Calculated properties

Task: estimate the r²SCAN+U result for monoclinic WO2 [P21/c].
Answer: formation energy from the elements -1.98 eV/atom
When it is measured, the formation enthalpy is -570 kJ/mol (298 K).

Q: What does r²SCANh give for monoclinic TiW₂O₈ [C2/c]?
A: The formation energy from the elements is -2.53 eV/atom.